Simulation summary

Compound; Space group; Theory; Result
La2Ir2Ga3; C2/m; r²SCAN; "La 5d PDOS per atom integrated over occupied states 2.1; barycentre of the filled part of the La 5d band referenced to the Fermi energy -2.66 eV; La 4f PDOS per atom integrated over occupied states 0.2; barycentre of the filled part of the La 4f band referenced to the Fermi energy -1.85 eV; Ir 5d PDOS per atom integrated over occupied states 8.0; barycentre of the filled part of the Ir 5d band referenced to the Fermi energy -2.79 eV"
TlBa2LaF8; I-4m2; HSE; "calculated smallest direct gap 6.31 eV; calculated band gap with SOC 5.96 eV; calculated spin-orbit-corrected direct band-gap energy 6.07 eV"
Zr2V3Co; R-3m; r²SCAN; "Zr 4d PDOS at EF (states/eV/Zr atom) 0.39; V 3d PDOS at EF (states/eV/V atom) 0.65; Co 3d PDOS at EF (states/eV/Co atom) 0.42"
Sc2HfNi4Si4; Immm; r²SCAN; "Sc 3d PDOS per atom integrated over occupied states 2.0; barycentre of the filled part of the Sc 3d band referenced to the Fermi energy -2.43 eV; Hf 5d PDOS per atom integrated over occupied states 3.3; barycentre of the filled part of the Hf 5d band referenced to the Fermi energy -2.64 eV; Ni 3d PDOS per atom integrated over occupied states 8.9; barycentre of the filled part of the Ni 3d band referenced to the Fermi energy -2.34 eV"
NaFeCmWO6; P21; r2SCAN+U; "avg. Bader charge (Na) 0.89 e; avg. Bader charge (Fe) 1.52 e; ⟨q_Bader⟩(Cm) 2.14 e; avg. Bader charge (W) 3.15 e; avg. Bader charge (O) -1.28 e"
CeCu2NpO2S2; P4mm; r²SCAN; atomic volume 16.2 Å³/atom
Ba2ZnSi; P21/m; r²SCAN; mean imaginary part of the interband dielectric function from 800 to 2500 nm 16
NaAcSiSe4; P21/m; r2SCAN+rVV10; "avg. Bader charge (Na) 0.89 e; avg. Bader charge (Ac) 2.02 e; avg. Bader charge (Si) 2.25 e; avg. Bader charge (Se) -1.29 e"